Relaxed structures from a DFT study of Mo substituting for Al at the (211) twin boundary in θ-CuAl2

They can include metastable forms and reference structures, such as a clean host or a free molecule. Learned potentials proposed many of the starting structures, and made any amorphous part.

A periodic cell (Al95Cu48Mo), relaxed in r2SCAN with the first 24 atoms held:
144
Lattice="6.8402 -4.8015 0 1.689 9.603 0 0 0 28.1067" pbc="T T T"
Cu 1.464 2.077 0.713
Cu 2.308 6.878 0.713
Al 4.456 -0.753 1.02
Al 5.3 4.048 1.02
Al 5.98 -3.622 1.318
Al 6.825 1.18 1.318
Al 1.536 -0.371 1.495
Al 2.381 4.43 1.495
Al 3.8 1.877 1.702
Al 4.644 6.678 1.702
Cu 6.787 -1.255 1.821
Cu 7.631 3.546 1.821
Cu 1.587 2.341 26.371
Cu 2.431 7.142 26.371
Al 5.429 0.671 26.752
Al 6.273 5.473 26.752
Al 0.71 0.084 27.033
Al 1.554 4.885 27.033
Al 2.979 -1.721 27.088
Al 3.823 3.08 27.088
Al 6.177 -1.979 27.387
Al 7.022 2.823 27.387
Cu 3.087 0.707 27.653
Cu 3.932 5.509 27.653
Cu 5.321 0.294 3.054
Cu 6.168 5.095 3.055
Al 1.454 2.054 3.26
Al 2.302 6.851 3.264
Al 5.313 -2.193 3.708
Al 2.999 -0.576 3.673
Al 6.147 2.611 3.708
Al 3.844 4.229 3.679
Al 7.632 -0.089 4.004
Al 8.479 4.71 4.005
Cu 3.793 1.749 4.239
Cu 4.652 6.556 4.245
Cu 2.291 3.207 5.409
Cu 3.143 8.018 5.397
Al 5.292 0.205 5.597
Al 6.147 5.024 5.614
Al 6.791 -2.442 5.936
Al 7.647 2.362 5.923
Al 2.308 0.743 6.08
Al 3.155 5.549 6.061
Al 4.651 2.897 6.328
Al 3.806 -1.913 6.367
Cu 7.627 -0.117 6.542
Cu 8.483 4.689 6.549
Cu 6.122 1.347 7.697
Cu 5.314 -3.442 7.751
Al 2.269 3.13 7.942
Al 3.149 7.957 7.95
Al 3.795 0.489 8.324
Al 6.962 3.675 8.332
Al 4.651 5.3 8.281
Al 6.151 -1.113 8.393
Al 1.633 5.841 8.631
Al 0.797 0.984 8.71
Cu 3.797 -1.991 8.93
Cu 4.627 2.82 8.861
Cu 3.104 4.29 9.991
Cu 2.313 -0.548 10.129
Al 6.138 1.345 10.235
Al 5.235 -3.595 10.294
Al 1.632 8.197 10.525
Al 0.854 3.392 10.639
Al 3.188 1.86 10.784
Al 3.987 6.523 10.776
Al 4.669 -0.798 11.008
Al 5.351 3.943 11.101
Cu 1.595 5.758 11.147
Cu 0.77 0.878 11.23
Cu 6.064 -2.37 12.316
Cu 6.968 2.455 12.319
Al 2.276 -0.686 12.697
Mo 3.081 4.109 12.691
Al 7.899 4.712 13.006
Al 5.518 6.479 13.048
Al 7.172 -0.116 13.075
Al 4.708 1.814 13.076
Al 1.562 1.992 13.251
Al 2.39 6.688 13.294
Cu 4.666 -0.68 13.562
Cu 5.581 4.088 13.675
Cu 6.278 -2.068 14.767
Cu 7.112 2.629 14.781
Al 4.05 5.465 15.039
Al 3.267 0.708 15.078
Al 1.901 3.604 15.223
Al 2.606 8.346 15.353
Al 6.199 0.32 15.594
Al 7.048 5.132 15.558
Al 3.898 -1.937 15.728
Cu 0.935 1.215 15.814
Al 4.755 2.875 15.776
Cu 1.76 6.024 15.956
Cu 2.386 -0.341 17.106
Cu 3.23 4.478 17.141
Al 6.248 -2.091 17.304
Al 7.101 2.72 17.356
Al 2.405 2.158 17.695
Al 5.56 5.339 17.728
Al 4.705 0.539 17.75
Al 3.245 6.956 17.79
Al 0.083 0.081 18.045
Al 0.912 4.836 18.093
Cu 3.899 -1.8 18.293
Cu 4.753 3.016 18.317
Cu 5.418 -3.232 19.468
Cu 6.258 1.561 19.489
Al 2.409 -0.242 19.658
Al 3.256 4.561 19.679
Al 0.924 2.422 19.965
Al 1.75 7.217 20.009
Al 5.399 -0.772 20.114
Al 6.244 4.036 20.127
Al 3.903 1.873 20.421
Al 4.744 6.683 20.418
Cu 0.07 0.102 20.614
Cu 0.909 4.891 20.644
Cu 2.41 3.421 21.789
Cu 3.251 8.238 21.791
Al 5.416 -3.149 22.019
Al 6.258 1.648 22.032
Al 3.914 -0.507 22.352
Al 1.576 1.104 22.417
Al 4.755 4.295 22.36
Al 2.423 5.905 22.417
Al 6.901 -1.018 22.768
Al 7.744 3.789 22.758
Cu 3.916 1.963 22.965
Cu 4.759 6.768 22.96
Cu 5.4 0.527 24.177
Cu 6.248 5.33 24.169
Al 2.418 3.492 24.325
Al 3.258 8.299 24.323
Al 6.897 -3.397 24.608
Al 7.742 1.405 24.607
Al 4.529 -1.802 24.819
Al 5.371 3.003 24.817
Al 3.069 0.802 25.09
Al 3.913 5.601 25.085
Cu 6.91 -0.914 25.311
Cu 7.752 3.888 25.313

A slab (Al95Cu48Mo), relaxed in r2SCAN with the first 24 atoms held:
144
Lattice="6.8402 -4.8015 0 1.689 9.603 0 0 0 39.64" pbc="T T F"
Cu 1.571 2.317 17.955
Cu 2.416 7.118 17.955
Al 5.417 0.649 18.338
Al 6.262 5.45 18.338
Al 0.703 0.057 18.611
Al 1.547 4.858 18.611
Al 2.96 -1.743 18.666
Al 3.805 3.059 18.666
Al 6.166 -2.003 18.966
Al 7.01 2.799 18.966
Cu 3.075 0.682 19.226
Cu 3.92 5.484 19.226
Cu 1.445 2.041 20.403
Cu 2.289 6.843 20.403
Al 4.431 -0.789 20.708
Al 5.276 4.013 20.708
Al 5.963 -3.666 20.989
Al 6.808 1.135 20.989
Al 1.511 -0.405 21.178
Al 2.356 4.396 21.178
Al 3.778 1.839 21.382
Al 4.623 6.64 21.382
Cu 6.763 -1.296 21.505
Cu 7.607 3.505 21.505
Cu 6.273 -1.972 6.476
Cu 7.118 2.829 6.475
Al 3.36 1.129 6.881
Al 4.205 5.93 6.881
Al 6.204 0.478 6.977
Al 1.709 3.536 7.05
Al 7.049 5.278 6.981
Al 2.553 8.337 7.05
Al 4.052 -1.523 7.243
Al 4.896 3.279 7.242
Cu 0.912 1.221 7.47
Cu 1.757 6.022 7.469
Cu 2.39 -0.256 8.718
Cu 3.235 4.545 8.718
Al 6.267 -2.08 8.966
Al 7.111 2.722 8.965
Al 4.766 0.57 9.296
Al 5.61 5.372 9.298
Al 2.397 2.204 9.422
Al 3.242 7.006 9.421
Al 0.069 0.076 9.653
Al 0.914 4.878 9.652
Cu 3.916 -1.744 9.846
Cu 4.761 3.058 9.845
Cu 5.396 -3.216 11.07
Cu 6.241 1.586 11.067
Al 2.409 -0.235 11.266
Al 3.254 4.567 11.267
Al 0.892 2.429 11.589
Al 1.736 7.231 11.588
Al 5.387 -0.743 11.684
Al 6.232 4.056 11.684
Al 3.904 1.906 11.99
Al 4.748 6.709 11.992
Cu 0.053 0.098 12.215
Cu 0.898 4.9 12.215
Cu 2.397 3.43 13.382
Cu 3.241 8.231 13.38
Al 5.399 -3.158 13.614
Al 6.243 1.643 13.612
Al 3.896 -0.513 13.929
Al 4.74 4.29 13.931
Al 1.565 1.105 13.998
Al 2.409 5.908 13.998
Al 6.889 -1.024 14.344
Al 7.733 3.778 14.343
Cu 3.904 1.957 14.548
Cu 4.747 6.761 14.55
Cu 5.388 0.512 15.748
Cu 6.232 5.314 15.747
Al 2.402 3.475 15.912
Al 3.246 8.276 15.912
Al 6.879 -3.41 16.191
Al 7.724 1.391 16.191
Al 4.512 -1.811 16.404
Al 5.356 2.989 16.404
Al 3.06 0.784 16.671
Al 3.904 5.585 16.671
Cu 6.894 -0.929 16.896
Cu 7.738 3.873 16.894
Cu 5.304 0.258 22.738
Cu 6.146 5.054 22.737
Al 1.441 2.01 22.948
Al 2.282 6.82 22.95
Al 5.278 -2.232 23.373
Al 2.979 -0.62 23.36
Al 6.133 2.571 23.381
Al 3.822 4.177 23.368
Al 7.63 -0.135 23.665
Al 8.467 4.671 23.696
Cu 3.784 1.709 23.932
Cu 4.626 6.505 23.93
Cu 2.278 3.16 25.115
Cu 3.131 7.965 25.104
Al 5.285 0.17 25.288
Al 6.137 4.952 25.278
Al 6.767 -2.502 25.549
Al 7.645 2.323 25.609
Al 2.3 0.706 25.751
Al 3.136 5.495 25.756
Al 3.804 -1.96 26.028
Al 4.637 2.85 26.042
Cu 7.628 -0.15 26.193
Cu 8.498 4.646 26.275
Cu 5.29 -3.528 27.393
Cu 6.153 1.315 27.382
Al 2.337 3.124 27.695
Al 3.135 7.895 27.672
Al 6.046 -1.162 27.884
Al 3.797 0.46 27.94
Al 4.674 5.221 27.984
Al 7.022 3.609 28.052
Al 0.852 0.991 28.422
Al 1.66 5.709 28.395
Cu 3.789 -2.045 28.541
Cu 4.715 2.756 28.605
Cu 2.4 -0.572 29.804
Cu 3.248 4.278 29.828
Al 5.396 -3.494 29.992
Al 6.234 1.216 29.993
Mo 0.653 3.418 29.965
Al 3.051 1.818 30.239
Al 1.701 8.182 30.23
Al 4.12 6.57 30.382
Al 4.759 -0.931 30.681
Al 5.592 3.907 30.694
Cu 1.734 5.78 30.942
Cu 0.809 0.852 30.965
Cu 7.038 2.378 32.21
Cu 6.178 -2.461 32.251
Al 2.547 -0.271 32.391
Al 3.357 4.541 32.429
Al 7.002 -0.15 32.451
Al 4.626 1.637 32.564
Al 1.804 2.413 32.581
Al 7.837 4.684 32.664
Al 5.519 6.446 32.741
Al 2.676 7.18 32.767
Cu 4.739 -0.782 33.188
Cu 5.546 3.982 33.175

A slab (Al95Cu48Mo), relaxed in r2SCAN with the first 24 atoms held:
144
Lattice="6.8402 -4.8015 0 1.689 9.603 0 0 0 39.64" pbc="T T F"
Cu 1.571 2.317 17.955
Cu 2.416 7.118 17.955
Al 5.417 0.649 18.338
Al 6.262 5.45 18.338
Al 0.703 0.057 18.611
Al 1.547 4.858 18.611
Al 2.96 -1.743 18.666
Al 3.805 3.059 18.666
Al 6.166 -2.003 18.966
Al 7.01 2.799 18.966
Cu 3.075 0.682 19.226
Cu 3.92 5.484 19.226
Cu 1.445 2.041 20.403
Cu 2.289 6.843 20.403
Al 4.431 -0.789 20.708
Al 5.276 4.013 20.708
Al 5.963 -3.666 20.989
Al 6.808 1.135 20.989
Al 1.511 -0.405 21.178
Al 2.356 4.396 21.178
Al 3.778 1.839 21.382
Al 4.623 6.64 21.382
Cu 6.763 -1.296 21.505
Cu 7.607 3.505 21.505
Cu 6.271 -1.974 6.479
Cu 7.115 2.826 6.478
Al 3.357 1.125 6.882
Al 4.203 5.927 6.884
Al 6.202 0.475 6.982
Al 7.047 5.276 6.984
Al 1.708 3.533 7.051
Al 2.55 8.335 7.053
Al 4.05 -1.526 7.247
Al 4.894 3.274 7.247
Cu 0.911 1.219 7.472
Cu 1.755 6.02 7.471
Cu 2.389 -0.259 8.72
Cu 3.233 4.543 8.721
Al 6.266 -2.081 8.969
Al 7.11 2.719 8.968
Al 4.764 0.569 9.3
Al 5.608 5.37 9.301
Al 2.395 2.202 9.423
Al 3.24 7.004 9.423
Al 0.068 0.074 9.654
Al 0.913 4.876 9.655
Cu 3.915 -1.746 9.848
Cu 4.759 3.055 9.848
Cu 5.395 -3.219 11.072
Cu 6.239 1.583 11.072
Al 2.408 -0.237 11.269
Al 3.253 4.564 11.27
Al 0.891 2.425 11.59
Al 1.736 7.227 11.589
Al 5.386 -0.746 11.686
Al 6.23 4.055 11.686
Al 3.902 1.904 11.993
Al 4.747 6.706 11.993
Cu 0.053 0.095 12.218
Cu 0.896 4.897 12.218
Cu 2.395 3.426 13.382
Cu 3.24 8.227 13.382
Al 5.397 -3.162 13.615
Al 6.242 1.641 13.616
Al 3.894 -0.515 13.931
Al 4.739 4.287 13.931
Al 1.564 1.102 14.001
Al 2.409 5.904 13.999
Al 6.887 -1.027 14.345
Al 7.732 3.775 14.345
Cu 3.902 1.956 14.552
Cu 4.747 6.758 14.553
Cu 5.386 0.51 15.749
Cu 6.231 5.311 15.747
Al 2.4 3.475 15.912
Al 3.245 8.276 15.913
Al 6.877 -3.412 16.195
Al 7.722 1.389 16.193
Al 4.511 -1.814 16.407
Al 5.357 2.987 16.405
Al 3.058 0.783 16.673
Al 3.904 5.583 16.674
Cu 6.893 -0.93 16.895
Cu 7.738 3.871 16.896
Cu 5.308 0.256 22.738
Cu 6.15 5.058 22.741
Al 1.44 2.014 22.953
Al 2.274 6.814 22.957
Al 5.288 -2.226 23.385
Al 2.981 -0.605 23.369
Al 6.126 2.571 23.377
Al 3.825 4.187 23.359
Al 7.615 -0.143 23.7
Al 8.455 4.679 23.692
Cu 3.779 1.715 23.917
Cu 4.625 6.525 23.915
Cu 2.28 3.158 25.112
Cu 3.107 7.994 25.074
Al 5.275 0.167 25.289
Al 6.125 4.999 25.289
Al 6.769 -2.468 25.625
Al 7.628 2.319 25.609
Al 3.114 5.526 25.711
Al 2.317 0.702 25.796
Al 3.767 -1.931 26.033
Al 4.641 2.858 26.009
Cu 7.628 -0.168 26.256
Cu 8.466 4.667 26.255
Cu 5.282 -3.463 27.423
Cu 6.103 1.305 27.379
Al 3.091 7.925 27.637
Al 2.287 3.096 27.694
Al 4.612 5.297 27.909
Al 6.93 3.653 27.992
Al 6.105 -1.146 28.083
Al 3.75 0.513 28.092
Al 0.775 0.984 28.428
Al 1.562 5.802 28.369
Cu 3.739 -1.989 28.548
Cu 4.639 2.866 28.508
Cu 3.094 4.338 29.725
Cu 2.164 -0.589 29.824
Al 5.169 -3.534 29.977
Al 6.027 1.302 29.967
Al 1.48 8.224 30.234
Al 0.866 3.354 30.266
Al 3.882 6.581 30.269
Mo 3.277 1.749 30.494
Al 4.515 -0.804 30.652
Al 5.352 3.849 30.717
Cu 0.646 0.932 30.939
Cu 1.494 5.791 30.923
Cu 5.967 -2.303 32.094
Cu 6.976 2.495 32.327
Al 3.107 4.296 32.278
Al 2.428 -0.148 32.441
Al 6.957 -0.067 32.646
Al 5.306 6.614 32.624
Al 7.726 4.831 32.694
Al 2.601 7.207 32.671
Al 4.584 1.806 32.751
Al 1.5 2.298 32.849
Cu 4.633 -0.644 33.213
Cu 5.394 4.179 33.191

A slab (Al95Cu48Mo), relaxed in r2SCAN with the first 24 atoms held:
144
Lattice="6.8402 -4.8015 0 1.689 9.603 0 0 0 39.64" pbc="T T F"
Cu 1.571 2.317 17.955
Cu 2.416 7.118 17.955
Al 5.417 0.649 18.338
Al 6.262 5.45 18.338
Al 0.703 0.057 18.611
Al 1.547 4.858 18.611
Al 2.96 -1.743 18.666
Al 3.805 3.059 18.666
Al 6.166 -2.003 18.966
Al 7.01 2.799 18.966
Cu 3.075 0.682 19.226
Cu 3.92 5.484 19.226
Cu 1.445 2.041 20.403
Cu 2.289 6.843 20.403
Al 4.431 -0.789 20.708
Al 5.276 4.013 20.708
Al 5.963 -3.666 20.989
Al 6.808 1.135 20.989
Al 1.511 -0.405 21.178
Al 2.356 4.396 21.178
Al 3.778 1.839 21.382
Al 4.623 6.64 21.382
Cu 6.763 -1.296 21.505
Cu 7.607 3.505 21.505
Cu 6.272 -1.973 6.478
Cu 7.117 2.829 6.477
Al 3.359 1.128 6.882
Al 4.205 5.93 6.883
Al 6.204 0.477 6.98
Al 7.048 5.278 6.982
Al 2.552 8.337 7.05
Al 1.708 3.535 7.05
Al 4.051 -1.523 7.245
Al 4.895 3.277 7.245
Cu 0.912 1.221 7.472
Cu 1.757 6.022 7.47
Cu 2.389 -0.257 8.72
Cu 3.234 4.545 8.719
Al 6.266 -2.08 8.968
Al 7.111 2.722 8.967
Al 4.765 0.57 9.299
Al 5.609 5.372 9.3
Al 2.397 2.204 9.423
Al 3.241 7.005 9.422
Al 0.068 0.076 9.654
Al 0.913 4.878 9.654
Cu 3.915 -1.745 9.847
Cu 4.76 3.057 9.848
Cu 5.396 -3.216 11.071
Cu 6.241 1.585 11.07
Al 2.409 -0.236 11.268
Al 3.253 4.566 11.268
Al 0.892 2.428 11.59
Al 1.736 7.229 11.589
Al 5.386 -0.743 11.685
Al 6.231 4.057 11.686
Al 3.904 1.906 11.993
Al 4.747 6.707 11.992
Cu 0.053 0.098 12.218
Cu 0.897 4.899 12.218
Cu 2.397 3.428 13.382
Cu 3.241 8.229 13.381
Al 5.398 -3.16 13.615
Al 6.243 1.642 13.615
Al 3.895 -0.512 13.931
Al 4.74 4.288 13.932
Al 1.565 1.104 14
Al 2.41 5.907 14
Al 6.888 -1.025 14.344
Al 7.733 3.777 14.345
Cu 3.903 1.958 14.551
Cu 4.748 6.76 14.553
Cu 6.232 5.312 15.749
Cu 5.387 0.511 15.75
Al 2.401 3.474 15.912
Al 3.245 8.277 15.912
Al 6.88 -3.413 16.192
Al 7.724 1.39 16.193
Al 4.513 -1.813 16.407
Al 5.358 2.987 16.404
Al 3.059 0.784 16.671
Al 3.904 5.585 16.672
Cu 6.894 -0.93 16.895
Cu 7.739 3.871 16.895
Cu 5.303 0.254 22.733
Cu 6.15 5.058 22.738
Al 1.432 2.01 22.948
Al 2.281 6.813 22.95
Al 5.289 -2.232 23.38
Al 2.981 -0.62 23.356
Al 6.129 2.571 23.382
Al 3.826 4.185 23.359
Al 7.613 -0.13 23.69
Al 8.458 4.668 23.689
Cu 3.778 1.709 23.919
Cu 4.629 6.512 23.928
Cu 2.272 3.161 25.095
Cu 3.121 7.974 25.086
Al 5.276 0.163 25.278
Al 6.129 4.982 25.288
Al 6.764 -2.48 25.628
Al 7.636 2.31 25.598
Al 3.127 5.502 25.744
Al 2.297 0.697 25.758
Al 3.779 -1.951 26.046
Al 4.635 2.843 26.009
Cu 7.609 -0.163 26.231
Cu 8.472 4.661 26.236
Cu 5.267 -3.495 27.434
Cu 6.12 1.304 27.389
Al 2.261 3.099 27.632
Al 3.119 7.931 27.645
Al 6.904 3.641 27.938
Al 6.091 -1.158 28.04
Al 3.771 0.434 27.98
Al 4.604 5.25 27.972
Al 0.772 0.96 28.422
Al 1.62 5.782 28.358
Cu 4.621 2.771 28.548
Cu 3.758 -2.005 28.595
Cu 3.077 4.254 29.747
Cu 2.227 -0.578 29.873
Al 5.29 -3.489 30.002
Al 6.179 1.316 29.981
Al 1.496 8.239 30.083
Al 0.733 3.429 30.244
Al 3.168 1.735 30.294
Al 4.012 6.532 30.344
Al 4.636 -0.838 30.688
Al 5.304 3.896 30.711
Cu 1.66 5.801 30.946
Cu 0.777 0.945 31.087
Cu 7.022 2.554 32.142
Cu 6.201 -2.269 32.232
Mo 2.406 3.203 32.246
Al 2.813 8.038 32.379
Al 7.394 4.896 32.5
Al 7.053 0.002 32.727
Al 4.748 1.821 32.697
Al 5.463 6.737 32.73
Al 2.476 0.635 32.89
Cu 4.642 -0.595 33.128
Cu 5.064 4.217 33.088
Al 3.045 5.535 33.076

A slab (Al95Cu48Mo, net moment 0.5 μB), relaxed in r2SCAN with the first 24 atoms held:
144
Lattice="6.8402 -4.8015 0 1.689 9.603 0 0 0 39.64" pbc="T T F"
Cu 1.571 2.317 17.955
Cu 2.416 7.118 17.955
Al 5.417 0.649 18.338
Al 6.262 5.45 18.338
Al 0.703 0.057 18.611
Al 1.547 4.858 18.611
Al 2.96 -1.743 18.666
Al 3.805 3.059 18.666
Al 6.166 -2.003 18.966
Al 7.01 2.799 18.966
Cu 3.075 0.682 19.226
Cu 3.92 5.484 19.226
Cu 1.445 2.041 20.403
Cu 2.289 6.843 20.403
Al 4.431 -0.789 20.708
Al 5.276 4.013 20.708
Al 5.963 -3.666 20.989
Al 6.808 1.135 20.989
Al 1.511 -0.405 21.178
Al 2.356 4.396 21.178
Al 3.778 1.839 21.382
Al 4.623 6.64 21.382
Cu 6.763 -1.296 21.505
Cu 7.607 3.505 21.505
Cu 6.273 -1.972 6.48
Cu 7.117 2.83 6.48
Al 3.361 1.129 6.888
Al 4.204 5.931 6.885
Al 6.204 0.477 6.986
Al 7.049 5.28 6.983
Al 1.708 3.537 7.054
Al 2.551 8.338 7.055
Al 4.052 -1.523 7.247
Al 4.896 3.28 7.248
Cu 0.913 1.221 7.474
Cu 1.757 6.023 7.474
Cu 2.39 -0.256 8.722
Cu 3.234 4.546 8.722
Al 6.266 -2.08 8.97
Al 7.111 2.722 8.97
Al 4.765 0.57 9.303
Al 5.61 5.372 9.301
Al 2.396 2.205 9.426
Al 3.241 7.006 9.425
Al 0.068 0.077 9.655
Al 0.913 4.878 9.655
Cu 3.915 -1.745 9.849
Cu 4.761 3.057 9.849
Cu 5.395 -3.217 11.072
Cu 6.24 1.585 11.073
Al 2.409 -0.235 11.27
Al 3.253 4.566 11.27
Al 0.891 2.428 11.592
Al 1.736 7.23 11.591
Al 5.387 -0.745 11.688
Al 6.231 4.057 11.688
Al 3.903 1.906 11.994
Al 4.747 6.708 11.993
Cu 0.053 0.098 12.219
Cu 0.898 4.899 12.218
Cu 2.397 3.429 13.383
Cu 3.241 8.23 13.383
Al 5.398 -3.16 13.616
Al 6.242 1.643 13.616
Al 3.895 -0.513 13.931
Al 4.739 4.288 13.933
Al 1.566 1.105 14
Al 2.411 5.906 13.999
Al 6.889 -1.026 14.345
Al 7.733 3.776 14.345
Cu 3.903 1.958 14.553
Cu 4.747 6.759 14.552
Cu 5.388 0.51 15.747
Cu 6.232 5.312 15.749
Al 2.402 3.475 15.912
Al 3.247 8.277 15.914
Al 6.879 -3.412 16.192
Al 7.723 1.39 16.193
Al 4.512 -1.814 16.406
Al 5.358 2.987 16.407
Al 3.06 0.782 16.673
Al 3.904 5.584 16.672
Cu 6.894 -0.93 16.896
Cu 7.739 3.872 16.895
Cu 5.304 0.253 22.745
Cu 6.148 5.053 22.736
Al 1.435 2.015 22.947
Al 2.283 6.812 22.942
Al 5.291 -2.235 23.391
Al 2.983 -0.624 23.351
Al 6.131 2.569 23.382
Al 3.827 4.185 23.358
Al 7.617 -0.128 23.685
Al 8.459 4.673 23.681
Cu 3.78 1.708 23.922
Cu 4.634 6.51 23.924
Cu 2.276 3.178 25.078
Cu 3.116 7.966 25.076
Al 5.262 0.158 25.301
Al 6.118 4.972 25.292
Al 6.778 -2.478 25.627
Al 7.62 2.319 25.619
Al 2.275 0.706 25.731
Al 3.127 5.508 25.746
Al 3.772 -1.968 26.042
Al 4.623 2.861 26.039
Cu 7.611 -0.147 26.24
Cu 8.451 4.649 26.21
Cu 5.268 -3.516 27.444
Cu 6.093 1.321 27.394
Al 2.31 3.176 27.631
Al 3.093 7.912 27.637
Al 6.084 -1.152 28.024
Al 3.779 0.472 27.973
Al 6.984 3.609 28.04
Al 4.604 5.272 27.992
Al 0.813 1.023 28.263
Al 1.596 5.796 28.393
Cu 3.759 -2.029 28.583
Cu 4.63 2.816 28.614
Cu 2.224 -0.518 29.715
Cu 3.139 4.288 29.824
Al 5.242 -3.548 30.012
Al 6.074 1.259 29.973
Al 0.75 3.48 30.201
Al 1.568 8.24 30.29
Al 3.109 1.8 30.357
Al 3.888 6.628 30.378
Al 4.506 -0.819 30.641
Cu 0.758 1.099 30.722
Al 5.452 3.918 30.812
Cu 1.534 5.741 30.927
Cu 5.935 -2.28 32.08
Cu 6.768 2.303 32.242
Al 2.131 -0.333 32.338
Mo 7.71 4.764 32.409
Al 3.048 4.343 32.45
Al 6.779 -0.086 32.583
Al 5.376 6.374 32.672
Al 4.317 1.711 32.8
Al 2.325 7.139 32.826
Al 1.357 2.206 32.873
Cu 4.4 -0.745 33.125
Cu 5.34 3.975 33.23
